DFT results

polar orthorhombic (Pca21) ZrO2 with Si on 6.25% of the cation sites and uncompensated vacancies on 1.56% of the O sites, stress-free, one quasi-random Zr30Si2O63 cell, single domain, axis 1 the long one and 3 along the polarization as counted from fluorite
functional: r²SCAN+rVV10
remark: not checked against measurements
piezoelectric charge constant d33: -3.0 pm/V
piezoelectric charge constant d31: -2.9 pm/V
piezoelectric charge constant d32: -1.7 pm/V
piezoelectric charge constant d15: -3.4 pm/V
piezoelectric charge constant d24: 10.2 pm/V
d33,f piezo coefficient of a clamped thin film (c-axis direction): -4.42 pm/V